Simulation summary

1. amorphous InGaZnO4 of low density (5.53 g/cm³), O atom (bonded to 2 In and 1 Ga; 2.93 Å from the defect) at interstitial H (charge +1; as a hydroxyl; nearest metals In at 2.6 Å, In at 2.6 Å, Ga at 2.8 Å, Zn at 3.1 Å and In at 3.1 Å): HSE06 on r²SCAN geometries (remark: such values missed their lab check; a learned potential made the glass; includes a lasting rearrangement of the glass) electric quadrupole coupling constant C_Q of the O-17 nucleus 5.12 MHz
2. Mo(110) (clean surface), C atom (bonded to H and 2 C, and to 2 Mo of the surface) of intact adsorbed hexafluoroacetylacetone (enol), adsorbate coverage of 0.89 per nm²: RPBE ΔSCF on r²SCAN+rVV10 geometries (remark: its lab check passed, but had no case like this) C 1s core-level binding energy relative to EF (calibrated against one experimental peak) 284.51 eV
3. amorphous SiO₂ with 4.1 OH per 100 Å² of surface, Hf(NO3)4 adsorbed on a full inhibitor layer of (dimethylamino)trimethylsilane (bound by SiMe3(NMe2) + H* → SiC3H9* + C2H7N; 2.8 per nm²), less one molecule per cell,, 10 Pa gas pressure, 1.45 nm² cell: transition-state theory on optB88-vdW//r²SCAN+rVV10 (remark: not checked against measurements; one patch of a glass that a learned potential made; the slab has a lower form; with estimated vibrations) log10 of the equilibrium fractional coverage of the molecular (non-dissociated) precursor state at 250 °C, ignoring its reactions -5.3
4. CH3OH adsorbed on Ru(0001) precovered with 1.9 (EtCp) per nm², 1.59 nm² cell: r²SCAN+rVV10//rev-vdW-DF2 (remark: the same calculation in rev-vdW-DF2 missed its lab check on clean surfaces; the clean surface's cell may differ in width; it binds differently on the clean surface) E_ads − E_ads(clean surface), positive if weaker 0.29 eV
5. bare Cu(111) slab, reaction Hf(NMe2)4 → C8H23HfN4* + H* (by C-H scission; Hf(NMe2)4 = tetrakis(dimethylamido)hafnium) at a full inhibitor layer of (dimethylamino)dimethyl(octyl)silane (bound by SiMe2(nOct)(NMe2) → SiC12H28N* + ½ H2; 1.3 per nm²), less one molecule per cell,, 10 Pa gas pressure, 1.48 nm² cell: transition-state theory on optB88-vdW//r²SCAN+rVV10 (remark: not checked against measurements; assumes that the H is carried off; with estimated vibrations) base-10 logarithm of the per-site net rate in s⁻¹ at 150 °C, assuming no competing reactions 2.9, base-10 logarithm of the per-site net rate in s⁻¹ at 250 °C, assuming no competing reactions 1.5, base-10 logarithm of the per-site net rate in s⁻¹ at 350 °C, assuming no competing reactions 0.4
6. dissociation of adsorbed CH₃OH into adsorbed CH₃O and H on F-precovered Ir(111) (13.6 F atoms per nm²), A = 1.03 nm²: optB88-vdW//rev-vdW-DF2 (remark: the same calculation in rev-vdW-DF2 missed its lab check on clean surfaces' barriers) reaction barrier measured from the adsorbed reactant 1.76 eV, transition-state energy relative to the separately adsorbed products 0.59 eV, change in transition-state energy from the clean surface, with both energies relative to the gas -0.29 eV
7. monoclinic HfO2 (P21/c), Mn on Hf's site, charge +1, spin 2, about C1 symmetry, nucleus: O with 1 Mn at 1.93 Å and 2 Hf at 2.14 to 2.24 Å, 1.93 Å from the atom with the most spin: DFT-HSE06 (remark: the ground state is unsure) Fermi contact hyperfine coupling a_iso of ¹⁷O -0.73 MHz, ¹⁷O axial hyperfine parameter b with A∥ = a + 2b 4.41 MHz, ¹⁷O quadrupolar coupling constant CQ -5.25 MHz, η 0.74, spin-up minus spin-down electron count in the atom's Voronoi cell 0.045 electrons, Np↑ − Np↓ in the atom's PAW sphere 0.029 electrons
8. (110) surface of silicon with every outermost atom terminated by a single hydrogen atom, etch step (*Si)(*SiH)2SiF + HF(g) + HF(g) → (*Si)(*SiH)SiF2 + *SiH2 + HF(g) (HF breaking the Si-Si chain bond, with a second HF as the proton's relay), in-plane cell area of 1.25 nm²: transition-state theory on rev-vdW-DF2//r²SCAN+rVV10 (remark: r2SCAN+rVV10 missed its lab check on barriers; a lower path may exist) log₁₀ of the surface reaction rate constant k (s⁻¹) from the adsorbed state at 25 °C -18.4, log₁₀ of the surface reaction rate constant k (s⁻¹) from the adsorbed state at 250 °C -5.7, log₁₀ of the surface reaction rate constant k (s⁻¹) from the adsorbed state at 600 °C 1.1